Calculated properties

formula, symmetry, theory, remark, formation enthalpy [eV per atom]
PdAl2, Fm-3m, RPA@r2SCAN, -, -0.62
CaAgP, P6_3/mmc, DFT (r2SCAN), -, -0.85
Cu3PS4, I-42m, PET-OMAD-S (machine-learned potential), -, -0.33
Zn6Ag2B, Fm-3m, DFT (r2SCAN), -, 0.20
Y2Mn2IrRuGe4, C222, hybrid DFT (HSE06), -, -0.71
CsYSTe, R3m, PET-OMat-S (machine-learned potential), -, -1.61
K2Pt3Se4, Fmmm, DFT-PBEsol, -, -0.63
Na2YKI5Br, P1, r2SCAN+D3(BJ)-ATM, -, -1.85
CuAl4InO8, R3m, SevenNet-0 (machine-learned potential), -, -2.36
ordered FeSn1.5Si0.5, I4mm, PET-OMat-S (machine-learned potential), -, 0.08
Cs5AuCl4, I4/mmm, DFT (r2SCAN), -, -1.86
ZrMoIr6, P4/mmm, DFT (LDA), doubtful: it includes the strain energy of another functional's geometry, -0.53
Sn2GeSe2S, Cm, hybrid DFT (HSE06), -, -0.30
TaW2Mo, Imm2, MACE-MPA-0 (machine-learned potential), -, -0.10
AgAuCuVTe4, P222, OFR2, -, -0.20
AgHg2InSe4, I-42m, DFT-PBEsol, -, -0.29